First-principles data

We ran PBE on a sheet of WSSe (bilayer, one layer rotated by 180°, S directly above Se) (remark: doubtful) and found that its CBM depth below vacuum is 3.15 eV. We ran LDA on a sheet of CoI2 (two monolayers stacked with a 180° twist, iodine above deeper-lying iodine) and found that its WF is 4.75 eV.